[CCSD(T)//ωB97X-D3(BJ)] gaseous TeS2, name: tellurium disulfide (remark: not checked against measurements; spin-contaminated): vertical ionization energy = 9.35 eV, adiabatic ionization energy (the cation is rearranged) = 8.39 eV, vertical electron affinity = 2.46 eV
[CCSD(T)//ωB97X-D3(BJ)] gaseous NiPr, name: isopropylnitrene (remark: not checked against measurements): vertical ionization energy = 10.30 eV, adiabatic ionization energy (the cation is rearranged) = 6.50 eV, anion vertical detachment energy = 0.35 eV
[r2SCAN-D4//ωB97X-D3(BJ)] gaseous TiH3, name: titanium trihydride (remark: not checked against measurements): vertical ionization energy = 8.62 eV, adiabatic ionization energy (the cation is rearranged) = 7.20 eV, vertical electron affinity = 0.89 eV, adiabatic electron affinity = 1.14 eV, anion vertical detachment energy = 1.39 eV
[B2GP-PLYP-D3(BJ)//ωB97X-D3(BJ)] gaseous pyrazine: vertical ionization energy = 9.43 eV, adiabatic ionization energy = 9.27 eV
[CCSD(T)//ωB97X-D3(BJ)] gaseous GaMe(OMe)2, name: dimethoxo(methyl)gallium (remark: not checked against measurements): vertical ionization energy = 9.95 eV, adiabatic ionization energy (the cation is rearranged) = 8.64 eV, adiabatic electron affinity = 0.28 eV, anion vertical detachment energy = 1.43 eV
[B2GP-PLYP-D3(BJ)//ωB97X-D3(BJ)] gaseous GaPhCl2, name: dichloro(phenyl)gallium (remark: not checked against measurements): vertical ionization energy = 9.68 eV, adiabatic ionization energy = 9.37 eV, vertical electron affinity = 0.19 eV, adiabatic electron affinity = 1.23 eV, anion vertical detachment energy = 2.43 eV
[r2SCAN-D4//ωB97X-D3(BJ)] gaseous WF3(OH), name: trifluoro(hydroxo)tungsten (remark: not checked against measurements): vertical ionization energy = 8.78 eV, adiabatic ionization energy = 8.01 eV, vertical electron affinity = 0.71 eV, adiabatic electron affinity = 1.38 eV, anion vertical detachment energy = 1.79 eV
[ωB97M-V//ωB97X-D3(BJ)] gaseous InH(OH), name: hydrido(hydroxo)indium (remark: not checked against measurements): vertical ionization energy = 8.08 eV, adiabatic ionization energy = 7.08 eV, vertical electron affinity = 1.31 eV, adiabatic electron affinity = 1.73 eV, anion vertical detachment energy = 2.13 eV
[PBE0-D3(BJ)//ωB97X-D3(BJ)] gaseous TaCl4I, name: tetrachloroiodotantalum (remark: not checked against measurements): vertical ionization energy = 9.75 eV, adiabatic ionization energy = 9.07 eV, adiabatic electron affinity = 2.66 eV
[PBE0-D3(BJ)//ωB97X-D3(BJ)] gaseous InMe(SiMe3), name: methyl(trimethylsilyl)indium (remark: not checked against measurements): vertical ionization energy = 6.22 eV, adiabatic ionization energy = 5.35 eV, vertical electron affinity = 0.64 eV, adiabatic electron affinity = 1.21 eV, anion vertical detachment energy = 1.56 eV
[CCSD(T)//ωB97X-D3(BJ)] gaseous SF2Br, name: bromodifluorosulfur (remark: not checked against measurements): vertical ionization energy = 10.36 eV, vertical electron affinity = 2.60 eV, adiabatic electron affinity = 3.65 eV, anion vertical detachment energy = 4.12 eV
[CCSD(T)//ωB97X-D3(BJ)] gaseous RuFCl, name: chlorofluororuthenium (remark: not checked against measurements): vertical ionization energy = 10.31 eV, adiabatic ionization energy = 10.16 eV, vertical electron affinity = 2.24 eV, adiabatic electron affinity = 2.32 eV, anion vertical detachment energy = 2.41 eV
[CCSD(T)//ωB97X-D3(BJ)] gaseous imidazole: vertical ionization energy = 9.09 eV, adiabatic ionization energy = 8.78 eV
[PBE0-D3(BJ)//ωB97X-D3(BJ)] gaseous PO2Cl, name: chlorodioxophosphorus (remark: not checked against measurements): vertical ionization energy = 12.15 eV, adiabatic ionization energy = 11.91 eV, vertical electron affinity = 0.66 eV, adiabatic electron affinity = 2.21 eV, anion vertical detachment energy = 3.54 eV
[CCSD(T)//ωB97X-D3(BJ)] gaseous TeI3, name: tellurium triiodide (remark: not checked against measurements): vertical ionization energy = 7.75 eV, adiabatic ionization energy = 7.19 eV, adiabatic electron affinity = 3.78 eV
[B2GP-PLYP-D3(BJ)//ωB97X-D3(BJ)] gaseous Ta(tBu)F4, name: (tert-butyl)tetrafluorotantalum (remark: not checked against measurements): vertical ionization energy = 10.20 eV, adiabatic ionization energy = 8.74 eV, vertical electron affinity = 0.30 eV, adiabatic electron affinity = 0.92 eV, anion vertical detachment energy = 1.80 eV
[B2GP-PLYP-D3(BJ)//ωB97X-D3(BJ)] gaseous WCl5(OEt), name: pentachloro(ethoxo)tungsten (remark: not checked against measurements): vertical ionization energy = 10.52 eV, vertical electron affinity = 3.26 eV, adiabatic electron affinity = 3.51 eV, anion vertical detachment energy = 3.61 eV
[ωB97M-V//ωB97X-D3(BJ)] gaseous MoCl2(OEt), name: dichloro(ethoxo)molybdenum (remark: not checked against measurements): vertical ionization energy = 8.60 eV, adiabatic ionization energy = 7.96 eV, vertical electron affinity = 0.97 eV, adiabatic electron affinity = 1.72 eV, anion vertical detachment energy = 2.64 eV
[r2SCAN-D4//ωB97X-D3(BJ)] gaseous Sn(nBu)Cl2, name: butyldichlorotin (remark: not checked against measurements): vertical ionization energy = 8.27 eV, adiabatic ionization energy = 7.32 eV, vertical electron affinity = 2.21 eV, adiabatic electron affinity = 2.98 eV, anion vertical detachment energy = 3.26 eV
[PBE0-D3(BJ)//ωB97X-D3(BJ)] gaseous CoFCl, name: chlorofluorocobalt (remark: not checked against measurements): vertical ionization energy = 10.77 eV, adiabatic ionization energy = 10.59 eV, vertical electron affinity = 2.14 eV, adiabatic electron affinity = 2.17 eV, anion vertical detachment energy = 2.27 eV
[r2SCAN-D4//ωB97X-D3(BJ)] gaseous WHCl, name: chlorohydridotungsten (remark: not checked against measurements): vertical ionization energy = 8.37 eV, adiabatic ionization energy = 8.18 eV, vertical electron affinity = 1.00 eV, adiabatic electron affinity = 1.39 eV, anion vertical detachment energy = 2.07 eV
[CCSD(T)//ωB97X-D3(BJ)] gaseous TiF2(NH2), name: amidodifluorotitanium (remark: not checked against measurements; a large triples correction): vertical ionization energy = 8.28 eV
[B2GP-PLYP-D3(BJ)//ωB97X-D3(BJ)] gaseous SiMe2F2, name: difluorodimethylsilane (remark: not checked against measurements): vertical ionization energy = 11.39 eV, adiabatic ionization energy = 10.52 eV
[ωB97M-V//ωB97X-D3(BJ)] gaseous SnMeF2, name: difluoro(methyl)tin (remark: not checked against measurements): vertical ionization energy = 9.34 eV, adiabatic ionization energy = 8.34 eV, vertical electron affinity = 2.33 eV, adiabatic electron affinity = 2.87 eV, anion vertical detachment energy = 3.17 eV